DFT results

GGA-PBEsol gives neutral Li$_{\mathrm{Sb}}$ in BiLi$_{4}$Rb$_{2}$Sb (Pmm2) (32-atom cell, from the pure elements) (remark: doubtful) a defect formation energy of 3.61 eV.
r²SCAN predicts that neutral V$_{\mathrm{As}}$ (site 2 of 2) in Al$_{5}$As$_{3}$Se$_{3}$ (Pm) (33-atom cell) has a mean outward shift of the defect site's first shell of neighbours of -0.086 Å and a largest shift of a host atom of 0.801 Å.